Calculations on a neutral Tl atom interacting with a neutral Bi atom in vacuum (lowest electronic state found, spin-unrestricted) with scalar-relativistic Hartree-Fock (remark: unlike r2SCAN's) yield a net unpaired electron count at an internuclear distance of 0.45 Å of 2 and a net unpaired electron count at an internuclear distance of 1 Å of 2.
Calculations on a neutral Au atom interacting with a neutral Hg atom in vacuum (lowest electronic state found, spin-unrestricted) with scalar-relativistic r2SCAN yield a net unpaired electron count at an internuclear distance of 0.5 Å of 1, a net unpaired electron count at an internuclear distance of 0.6 Å of 1, a net unpaired electron count at an internuclear distance of 0.7 Å of 1, a net unpaired electron count at an internuclear distance of 0.8 Å of 1, a net unpaired electron count at an internuclear distance of 0.9 Å of 1 and a net unpaired electron count at an internuclear distance of 1 Å of 1.
Calculations on an isolated pair of neutral Co and Cu atoms (lowest electronic state found, spin-unrestricted) with scalar-relativistic CCSD(T) (remark: unlike r2SCAN's) yield a net unpaired electron count at an internuclear distance of 0.5 Å of 0.00, a net unpaired electron count at an internuclear distance of 1.1 Å of 2 and a net unpaired electron count at an internuclear distance of 1.3 Å of 0.00.
With scalar-relativistic r2SCAN, we obtain for a neutral O atom interacting with a neutral Mg atom in vacuum (lowest electronic state found, spin-unrestricted) a net unpaired electron count at an internuclear distance of 0.07 Å of 2, a net unpaired electron count at an internuclear distance of 0.1 Å of 2, a net unpaired electron count at an internuclear distance of 0.15 Å of 0.00, a net unpaired electron count at an internuclear distance of 0.2 Å of 0.00, a net unpaired electron count at an internuclear distance of 0.25 Å of 0.00 and a net unpaired electron count at an internuclear distance of 0.3 Å of 0.00.
Calculations on a neutral He atom interacting with a neutral Xe atom in vacuum (lowest electronic state found, spin-unrestricted) with scalar-relativistic MP2 (remark: unlike r2SCAN's) yield a net unpaired electron count at an internuclear distance of 0.45 Å of 2.
Calculations on the Tc–Tc pair (neutral atoms, isolated) (lowest electronic state found, spin-unrestricted) with scalar-relativistic r2SCAN yield a net unpaired electron count at an internuclear distance of 0.9 Å of 2, a net unpaired electron count at an internuclear distance of 1 Å of 2, a net unpaired electron count at an internuclear distance of 1.2 Å of 2, a net unpaired electron count at an internuclear distance of 1.3 Å of 2, a net unpaired electron count at an internuclear distance of 1.4 Å of 2 and a net unpaired electron count at an internuclear distance of 1.5 Å of 2.
With scalar-relativistic r2SCAN, we obtain for a neutral Ar atom interacting with a neutral V atom in vacuum (lowest electronic state found, spin-unrestricted) a net unpaired electron count at an internuclear distance of 0.2 Å of 1, a net unpaired electron count at an internuclear distance of 0.25 Å of 3, a net unpaired electron count at an internuclear distance of 0.3 Å of 1, a net unpaired electron count at an internuclear distance of 0.35 Å of 3, a net unpaired electron count at an internuclear distance of 0.4 Å of 3 and a net unpaired electron count at an internuclear distance of 0.45 Å of 1.
With scalar-relativistic Hartree-Fock, we obtain for a neutral K atom interacting with a neutral Y atom in vacuum (lowest electronic state found, spin-unrestricted) (remark: unlike r2SCAN's) a net unpaired electron count at an internuclear distance of 0.5 Å of 2, a net unpaired electron count at an internuclear distance of 0.9 Å of 4, a net unpaired electron count at an internuclear distance of 1 Å of 4, a net unpaired electron count at an internuclear distance of 1.1 Å of 6, a net unpaired electron count at an internuclear distance of 1.2 Å of 4 and a net unpaired electron count at an internuclear distance of 1.3 Å of 2.
With scalar-relativistic r2SCAN, we obtain for an isolated pair of neutral Ti and Au atoms (lowest electronic state found, spin-unrestricted) a net unpaired electron count at an internuclear distance of 0.3 Å of 3, a net unpaired electron count at an internuclear distance of 0.35 Å of 3, a net unpaired electron count at an internuclear distance of 0.4 Å of 1, a net unpaired electron count at an internuclear distance of 0.45 Å of 1, a net unpaired electron count at an internuclear distance of 0.5 Å of 3 and a net unpaired electron count at an internuclear distance of 0.6 Å of 5.
With scalar-relativistic LDA, we obtain for a neutral Ru atom interacting with a neutral In atom in vacuum (lowest electronic state found, spin-unrestricted) (remark: unlike r2SCAN's) a net unpaired electron count at an internuclear distance of 0.4 Å of 1, a net unpaired electron count at an internuclear distance of 0.45 Å of 3, a net unpaired electron count at an internuclear distance of 1.8 Å of 1 and a net unpaired electron count at an internuclear distance of 2 Å of 1.
With scalar-relativistic r2SCAN, we obtain for an isolated pair of neutral Na and Sb atoms (lowest electronic state found, spin-unrestricted) a net unpaired electron count at an internuclear distance of 0.2 Å of 2, a net unpaired electron count at an internuclear distance of 0.25 Å of 2, a net unpaired electron count at an internuclear distance of 0.3 Å of 2, a net unpaired electron count at an internuclear distance of 0.35 Å of 0.00, a net unpaired electron count at an internuclear distance of 0.4 Å of 0.00 and a net unpaired electron count at an internuclear distance of 0.45 Å of 0.00.
Calculations on a neutral Zr atom interacting with a neutral Pb atom in vacuum (lowest electronic state found, spin-unrestricted) with scalar-relativistic Hartree-Fock (remark: unlike r2SCAN's) yield a net unpaired electron count at an internuclear distance of 0.35 Å of 2, a net unpaired electron count at an internuclear distance of 2 Å of 4 and a net unpaired electron count at an internuclear distance of 2.2 Å of 4.
Calculations on a neutral K atom interacting with a neutral Kr atom in vacuum (lowest electronic state found, spin-unrestricted) with scalar-relativistic CCSD(T) (remark: unlike r2SCAN's) yield a net unpaired electron count at an internuclear distance of 1.1 Å of 1.
With scalar-relativistic r2SCAN, we obtain for a neutral Nb atom interacting with a neutral Lu atom in vacuum (lowest electronic state found, spin-unrestricted) (remark: spin-contaminated, so the true ground state's may differ) a net unpaired electron count at an internuclear distance of 1.4 Å of 0.00, a net unpaired electron count at an internuclear distance of 1.5 Å of 0.00, a net unpaired electron count at an internuclear distance of 1.6 Å of 0.00 and a net unpaired electron count at an internuclear distance of 1.8 Å of 0.00.
Calculations on a neutral Sc atom interacting with a neutral Pt atom in vacuum (lowest electronic state found, spin-unrestricted) with scalar-relativistic r2SCAN yield a net unpaired electron count at an internuclear distance of 0.7 Å of 1, a net unpaired electron count at an internuclear distance of 0.8 Å of 1, a net unpaired electron count at an internuclear distance of 0.9 Å of 1, a net unpaired electron count at an internuclear distance of 1 Å of 1, a net unpaired electron count at an internuclear distance of 1.1 Å of 1 and a net unpaired electron count at an internuclear distance of 1.2 Å of 1.
Calculations on an isolated pair of neutral Ca and Ni atoms (lowest electronic state found, spin-unrestricted) with scalar-relativistic r2SCAN yield a net unpaired electron count at an internuclear distance of 0.5 Å of 2, a net unpaired electron count at an internuclear distance of 0.6 Å of 0.00, a net unpaired electron count at an internuclear distance of 0.7 Å of 0.00, a net unpaired electron count at an internuclear distance of 0.8 Å of 0.00, a net unpaired electron count at an internuclear distance of 0.9 Å of 0.00 and a net unpaired electron count at an internuclear distance of 1 Å of 0.00.
With scalar-relativistic r2SCAN, we obtain for an isolated pair of neutral P and Y atoms (lowest electronic state found, spin-unrestricted) a net unpaired electron count at an internuclear distance of 0.5 Å of 2, a net unpaired electron count at an internuclear distance of 0.6 Å of 2, a net unpaired electron count at an internuclear distance of 0.7 Å of 2, a net unpaired electron count at an internuclear distance of 0.8 Å of 2, a net unpaired electron count at an internuclear distance of 0.9 Å of 2 and a net unpaired electron count at an internuclear distance of 1 Å of 2.
Calculations on an isolated pair of neutral Ca and Tc atoms (lowest electronic state found, spin-unrestricted) with scalar-relativistic r2SCAN yield a net unpaired electron count at an internuclear distance of 1.2 Å of 1, a net unpaired electron count at an internuclear distance of 1.3 Å of 1, a net unpaired electron count at an internuclear distance of 1.4 Å of 1, a net unpaired electron count at an internuclear distance of 1.5 Å of 1, a net unpaired electron count at an internuclear distance of 1.6 Å of 1 and a net unpaired electron count at an internuclear distance of 1.8 Å of 3.
Calculations on a neutral Mo atom interacting with a neutral Te atom in vacuum (lowest electronic state found, spin-unrestricted) with scalar-relativistic r2SCAN (remark: spin-contaminated, so the true ground state's may differ) yield a net unpaired electron count at an internuclear distance of 0.45 Å of 2, a net unpaired electron count at an internuclear distance of 1.5 Å of 0.00, a net unpaired electron count at an internuclear distance of 1.6 Å of 0.00 and a net unpaired electron count at an internuclear distance of 2.4 Å of 4.
Calculations on a neutral Na atom interacting with a neutral Xe atom in vacuum (lowest electronic state found, spin-unrestricted) with scalar-relativistic r2SCAN (remark: the basis may hold a barely bound electron too tightly) yield a net unpaired electron count at an internuclear distance of 0.35 Å of 1.
Calculations on a neutral Ar atom interacting with a neutral Au atom in vacuum (lowest electronic state found, spin-unrestricted) with scalar-relativistic r2SCAN yield a net unpaired electron count at an internuclear distance of 2.2 Å of 1, a net unpaired electron count at an internuclear distance of 2.4 Å of 1, a net unpaired electron count at an internuclear distance of 2.6 Å of 1, a net unpaired electron count at an internuclear distance of 2.8 Å of 1 and a net unpaired electron count at an internuclear distance of 3 Å of 1.
Calculations on a neutral Mn atom interacting with a neutral In atom in vacuum (lowest electronic state found, spin-unrestricted) with scalar-relativistic Hartree-Fock (remark: unlike r2SCAN's) yield a net unpaired electron count at an internuclear distance of 0.3 Å of 0.00, a net unpaired electron count at an internuclear distance of 0.5 Å of 2, a net unpaired electron count at an internuclear distance of 0.6 Å of 2, a net unpaired electron count at an internuclear distance of 0.7 Å of 2, a net unpaired electron count at an internuclear distance of 0.9 Å of 2 and a net unpaired electron count at an internuclear distance of 1.1 Å of 6.
With scalar-relativistic MP2, we obtain for an isolated pair of neutral P and Sc atoms (lowest electronic state found, spin-unrestricted) (remark: less sure, as one determinant describes the pair poorly; unlike r2SCAN's) a net unpaired electron count at an internuclear distance of 0.3 Å of 4.
With scalar-relativistic r2SCAN, we obtain for a neutral Co atom interacting with a neutral Sb atom in vacuum (lowest electronic state found, spin-unrestricted) a net unpaired electron count at an internuclear distance of 0.7 Å of 2, a net unpaired electron count at an internuclear distance of 0.8 Å of 2, a net unpaired electron count at an internuclear distance of 0.9 Å of 0.00, a net unpaired electron count at an internuclear distance of 1 Å of 2, a net unpaired electron count at an internuclear distance of 1.1 Å of 2 and a net unpaired electron count at an internuclear distance of 1.2 Å of 2.
Calculations on a neutral Xe atom interacting with a neutral Pb atom in vacuum (lowest electronic state found, spin-unrestricted) with scalar-relativistic r2SCAN (remark: spin-contaminated, so the true ground state's may differ) yield a net unpaired electron count at an internuclear distance of 0.6 Å of 0.00.
Calculations on an isolated pair of neutral Kr and Pt atoms (lowest electronic state found, spin-unrestricted) with scalar-relativistic r2SCAN yield a net unpaired electron count at an internuclear distance of 2.4 Å of 0.00 and a net unpaired electron count at an internuclear distance of 2.6 Å of 2.
With scalar-relativistic r2SCAN, we obtain for a neutral Nb atom interacting with a neutral Sn atom in vacuum (lowest electronic state found, spin-unrestricted) a net unpaired electron count at an internuclear distance of 0.8 Å of 1, a net unpaired electron count at an internuclear distance of 0.9 Å of 1, a net unpaired electron count at an internuclear distance of 1 Å of 1, a net unpaired electron count at an internuclear distance of 1.1 Å of 1, a net unpaired electron count at an internuclear distance of 1.2 Å of 1 and a net unpaired electron count at an internuclear distance of 1.3 Å of 3.
Calculations on a neutral He atom interacting with a neutral V atom in vacuum (lowest electronic state found, spin-unrestricted) with scalar-relativistic Hartree-Fock (remark: unlike r2SCAN's) yield a net unpaired electron count at an internuclear distance of 0.5 Å of 3, a net unpaired electron count at an internuclear distance of 1.1 Å of 3, a net unpaired electron count at an internuclear distance of 1.2 Å of 3, a net unpaired electron count at an internuclear distance of 1.3 Å of 3, a net unpaired electron count at an internuclear distance of 2.2 Å of 3 and a net unpaired electron count at an internuclear distance of 2.4 Å of 3.
Calculations on a neutral Pd atom interacting with a neutral Xe atom in vacuum (lowest electronic state found, spin-unrestricted) with scalar-relativistic PBE0 (remark: unlike r2SCAN's) yield a net unpaired electron count at an internuclear distance of 0.7 Å of 2.
With scalar-relativistic CCSD(T), we obtain for a neutral He atom interacting with a neutral Al atom in vacuum (lowest electronic state found, spin-unrestricted) (remark: unlike r2SCAN's) a net unpaired electron count at an internuclear distance of 0.4 Å of 1.
Calculations on a neutral Mg atom interacting with a neutral La atom in vacuum (lowest electronic state found, spin-unrestricted) with scalar-relativistic ωB97M-V (remark: unlike r2SCAN's) yield a net unpaired electron count at an internuclear distance of 0.7 Å of 3, a net unpaired electron count at an internuclear distance of 0.8 Å of 3, a net unpaired electron count at an internuclear distance of 1.1 Å of 3, a net unpaired electron count at an internuclear distance of 1.2 Å of 3, a net unpaired electron count at an internuclear distance of 1.5 Å of 1 and a net unpaired electron count at an internuclear distance of 1.6 Å of 1.
With scalar-relativistic r2SCAN, we obtain for a neutral O atom interacting with a neutral Y atom in vacuum (lowest electronic state found, spin-unrestricted) a net unpaired electron count at an internuclear distance of 1 Å of 1, a net unpaired electron count at an internuclear distance of 1.1 Å of 1, a net unpaired electron count at an internuclear distance of 1.2 Å of 1, a net unpaired electron count at an internuclear distance of 1.3 Å of 1, a net unpaired electron count at an internuclear distance of 1.4 Å of 1 and a net unpaired electron count at an internuclear distance of 1.5 Å of 1.